Calculated properties

compound, space group, method, magnetic moment [μB per atom]
Y2Fe3CoB4, C222, PBEsol, 0.07